Formula; Symmetry; System; expt.; Functional; Remark; Result
Co4 Mn2 Mo1 P4 W1; Pm, monoclinic; -; -; PBE; doubtful: it includes the strain energy of another functional's geometry; energy of formation -0.57 eV per atom
Al1 In1 Mg1 O4; R3m, rhombohedral; (11-20) surface, 4.9 Å film; -; PBEsol; -; ionization potential 5.65 eV
Ge4 Hf1 O16 Si1 Sn2; P1, triclinic; -; -; PBEsol; doubtful; hole mass (harmonic mean over directions) 4.866 m_e
Sn3ZnO4; Pmm2; -; -; MACE-MPA-0+D3(BJ) (machine-learned potential); -; bulk modulus 42 GPa
In2Ga2AlAs5; Cm; (010) surface, 6.1 Å film; -; HSE06@PBE; -; theoretical smallest direct gap 1.278 eV
t-tellurium; -; -; band gap 0.32 eV (298 K); PBEsol; doubtful: the gap is so narrow that the bands may be crossed or inverted; theoretical band gap 0.14 eV
Hg2 Te3 Zn1; Imm2, orthorhombic; -; -; PET-OMat-S (machine-learned potential); -; volume 34.3 Å³ per atom
Mg7 Ti1; P-6m2, hexagonal; Ag at the Mg position (site 1 of 3), 1 in 21; -; MACE-MPA-0 (machine-learned potential); -; substitution energy -0.33 eV
Al5 As3 Ga1 P3; P3m1, trigonal; neutral antisite P on the Ga sublattice, 48-atom cell, from the pure elements; -; AM05; doubtful: it includes the strain energy of another functional's geometry; defect formation energy 2.42 eV
Co1 Fe1 Ni1 Pt1; P4mm, tetragonal; -; -; PBE; doubtful: it includes the strain energy of another functional's geometry; energy of formation -0.02 eV per atom
Li1 O2 Ti1; I41/amd, tetragonal; (001) surface, 6.3 Å film; -; r2SCAN; -; "mean distance to the nearest neighbour 2.005 Å; distance between the film's outermost nuclei 4.304 Å; shortest distance between two atoms 1.967 Å"
Au1 Pd1; R-3m, rhombohedral; (11-20) surface, 7.1 Å film; -; PBEsol; -; density of states within about 0.2 eV of the Fermi level 0.777 states/eV per atom